At the mBEEF level, GaHgTeI (space group P3m1, trigonal) shows an electron band mass of 0.14 m_e.